TaRu2 in I41/amd, (101) surface, 7.6 Å film
functional: PBEsol
surface formation energy: 3.31 J/m^2

(001) cobalt phosphoselenide surface in P213, 5.5 Å film
functional: PBEsol
surface formation energy: 0.61 J/m^2

(10-10) GaNiV surface in P63/mmc, 10.7 Å film
functional: HSE03
remark: doubtful: it includes the strain energy of another functional's geometry
surface formation energy: 2.10 J/m^2

(001) NbTiSi4 surface in C2/m, 7.2 Å film
functional: MACE-MPA-0 (machine-learned potential)
surface formation energy: 1.89 J/m^2

(010) InPt5 surface in Cmmm, 6.0 Å film
functional: PBEsol
surface formation energy: 2.15 J/m^2

(101) Cu8CaAs4 surface in I4/m, 7.1 Å film
functional: optPBE-vdW
remark: doubtful: it includes the strain energy of another functional's geometry
surface formation energy: 0.86 J/m^2

(100) InMgCa surface in P4/nmm, 13.4 Å film
functional: rVV10
remark: doubtful: it includes the strain energy of another functional's geometry
surface formation energy: 0.80 J/m^2

(110) cadmium polonide surface in F-43m, 7.1 Å film
functional: LDA
remark: doubtful: it includes the strain energy of another functional's geometry
surface formation energy: 0.30 J/m^2